Compound, System, Functional, Remark, Result
decomposition of SiH3CH3* to CH3* + SiH3* on Cl-covered Co/Si-terminated CoSi(100) at 8.5 Cl/nm², surface cell area 1.17 nm², rev-vdW-DF2, "the saddle has no imaginary mode on a rigid slab; the layer rearranges into a higher form than its reference, and a lower one may exist", "C-Si bond length in the transition state (breaking bond) 2.35 Å; Q_ads^TS (Bader, net) 0.07 e; ZPE correction to E_a,fwd 0.00 eV"
the reaction SiFCH3* → CH3* + SiF* on Si-terminated ZrSi2(021) (axes c < a < b), -, rev-vdW-DF2, -, "C-Si bond length in the transition state (breaking bond) 2.21 Å; magnitude of the imaginary vibrational wavenumber at the saddle point, slab kept rigid 197 cm⁻¹; Q_ads^TS (Bader, net) -0.50 e; ZPE correction to E_a,fwd -0.03 eV"